triuranium octoxide in P-62m, relaxed from orthorhombic Amm2 by HSE12s -> net spin moment 0.18 μB/atom